Computed values

crystal  space group  functional  formation energy per atom [eV/atom]
orthorhombic Ti₂N₂O  Cmc2₁  DFT (PBEsol)  -1.9